First-principles data

| compound | space group | case | method | remark | result | lab value |
|---|---|---|---|---|---|---|
| orthorhombic CsCNS | No. 62 | (100) surface plane, slab thickness = 8.2 Å | r2SCAN meta-GGA | - | mean distance to the closest neighbouring atom 1.795 Å; slab thickness between the outermost nuclei 7.590 Å; shortest interatomic distance d_min 1.185 Å | - |
| TiB | Pnma | (010) surface, 7.6 Å film | PET-MAD-S 1.6 (machine-learned potential) | - | γ_surf 3.27 J/m2 | - |
| monoclinic TiMoN2 | No. 12 | - | r2SCAN meta-GGA | - | near-Fermi-level density of states (DOS, window half-width ≈ 0.4 eV) 0.364 states/eV per atom | - |
| monoclinic Al4P3As | No. 8 | (010) surface plane, slab thickness = 3.9 Å | rev-vdW-DF2 | - | CBM depth below vacuum 3.92 eV | - |
| fcc Ni | - | (111) surface plane, slab thickness = 4.1 Å | DFT (PBE) | - | γ_surf 1.89 J/m2 | Ni (Fm-3m): mean surface energy = 2.28 J/m² (solid-vapor surface) |
| bct Sn | I4/mmm | neutral Sn vacancy, 32-atom cell | DFT (PBEsol) | - | average outward displacement of the defect's nearest neighbors -0.025 Å; largest host-atom relaxation distance 0.266 Å | - |
| monoclinic HfTiN2BrCl | No. 6 | - | DFT-LDA | doubtful: it includes the strain energy of another functional's geometry | mixing enthalpy with respect to P21/m HfTiN2Cl2 and P21/m HfTiN2Br2 1.796 meV atom⁻¹ | - |
| orthorhombic PtNiSi2 | No. 31 | (100) surface plane, slab thickness = 3.5 Å | PET-OMAD-S (machine-learned potential) | - | γ_surf 1.70 J/m2 | - |
| tetragonal AuAg9In2 | No. 123 | neutral missing In atom, 24-site supercell, all Δμ = 0 relative to the elemental phases | PET-MAD-S 1.6 (machine-learned potential) | - | formation energy E_f 1.07 eV | - |
| rhombohedral W6Cr7 | No. 166 | - | PET-OMat-S (machine-learned potential) | without LO-TO splitting | highest Γ-point phonon frequency 358 cm^-1 | - |
| tetragonal CrTi3ZrN5 | No. 107 | - | SevenNet-l3i5 (machine-learned potential) | - | mean atomic volume 10.2 Å^3/atom | - |
| W2MoSi6 | C222 | - | r2SCAN meta-GGA | doubtful: the gap is so narrow that the bands may be crossed or inverted | calculated minimum direct band gap 0.681 eV | - |
| triclinic H5As3O10 | No. 2 | - | r²SCAN+D4 | - | effective mass of electrons 0.55 m_e | - |
| alpha-quartz BeF2 | - | S substituting for F, 1-in-18 replacement | r2SCAN meta-GGA | - | mean dopant–neighbour distance over the 2 closest atoms 2.109 Å | - |
| WMoS3Se | P3m1 | - | PBE+D3(BJ) | - | a-axis lattice constant 3.182 Å; c 12.24 Å | - |
| trigonal CdZrCSe | No. 156 | (11-20) surface plane, slab thickness = 8.0 Å | DFT-LDA | doubtful: it includes the strain energy of another functional's geometry | γ_surf 0.02 J/m2 | - |
| tetragonal InAlN2 | No. 122 | (110) surface plane, slab thickness = 4.9 Å | MACE-MPA-0 (machine-learned potential) | - | γ_surf 1.77 J/m2 | - |
| vacancy-ordered double perovskite Cs2SnCl6 | - | (111) surface plane, slab thickness = 11.9 Å | PBE+D3 | - | calculated electronic band gap 2.50 eV | bulk Cs2SnCl6 (vacancy-ordered double perovskite, Fm-3m): band gap = 3.9 eV |
| ZrSiO4 | I41/amd | (110) surface, 7.0 Å film | DFT (PBEsol) | - | calculated minimum direct band gap 4.295 eV | - |
| Hg2ZnSTe2 | Imm2 | - | Stillinger-Weber (force field) | - | frequency of the lowest Γ-point optical mode (negative values denote imaginary frequencies) 46.54 cm^-1 | - |
| SnSi7GeC7 | R3m | - | DFT-LDA | - | Hill shear modulus 123.5 GPa; polycrystalline Young's modulus (Hill) 301.6 GPa; maximum zone-centre vibrational frequency of the computational cell 756.6 cm^-1; mixing enthalpy with respect to I-4m2 SnSi7Ge8 and I-4m2 SnSi7C8 275.8 meV atom⁻¹; ν_VRH 0.222; Vickers hardness H_V from an empirical formula 18.64 GPa | - |
| trigonal Ag2F | No. 164 | B substituting for F, 1-in-9 replacement | DFT-LDA | - | near-Fermi-level density of states (DOS, window half-width ≈ 0.4 eV) 0.183 states/eV per atom | - |
| dhcp Ag | - | (0001) surface plane, slab thickness = 11.7 Å | DFT (PBEsol) | - | near-Fermi-level density of states (DOS, window half-width ≈ 0.2 eV) 0.286 states/eV per atom | - |
| VTaO4 | Cmmm | (100) surface, 6.6 Å film | DFT (PBEsol) | - | near-Fermi-level density of states (DOS, window half-width ≈ 0.2 eV) 0.321 states/eV per atom; spin polarisation in the vicinity of the Fermi level 43.00 %; maximum local spin moment 1.462 Bohr magnetons | - |
| delta′-NbN | - | (10-10) surface plane, slab thickness = 7.7 Å | DFT (PBE) | - | mean distance to the closest neighbouring atom 2.152 Å; slab thickness between the outermost nuclei 6.441 Å; shortest interatomic distance d_min 2.123 Å | - |
| orthorhombic BaFe2S3 | No. 63 | - | DFT (PBE) | doubtful | near-Fermi-level density of states (DOS, window half-width ≈ 0.4 eV) 0.665 states/eV per atom | - |
| monoclinic In2GaPAs2 | No. 8 | (010) surface plane, slab thickness = 4.2 Å | WC | doubtful: it includes the strain energy of another functional's geometry | γ_surf 0.54 J/m2 | - |
| orthorhombic Mn2CoO3 | No. 71 | (001) surface plane, slab thickness = 8.9 Å | DFT (PBEsol) | - | electron work function 3.79 eV | - |
| antifluorite Mg2Pb | - | Cu substituting for Mg, 1-in-16 replacement | r2SCAN meta-GGA | - | a-axis lattice constant 6.786 Å; mean dopant–neighbour distance over the 4 closest atoms 2.880 Å; relative change in volume per atom -1.511 % | - |
| rhombohedral Ba2N | No. 166 | (11-20) surface plane, slab thickness = 3.9 Å | r2SCAN meta-GGA | - | near-Fermi-level density of states (DOS, window half-width ≈ 0.2 eV) 0.464 states/eV per atom | - |
| alpha-MgH2 | - | (100) surface plane, slab thickness = 6.8 Å | HSE06@PBE | - | calculated minimum direct band gap 4.604 eV | - |
| hexagonal La2O3 | P-3m1 | - | HSE06@PBE | - | calculated electronic band gap 5.69 eV | band gap = 6.0 eV |